Calculated properties

Calculations on Ti$_3$GaN$_2$ in P6$_3$/mmc (pressurized to 10 GPa) with MACE-MPA-0 (machine-learned potential) yield a V/N of 11.4 Å³/atom.

With hybrid DFT (HSE06), we obtain for Cs$_2$LiCoC$_6$N$_6$ in Fm$\bar{3}$m a V/N of 18.3 Å³/atom.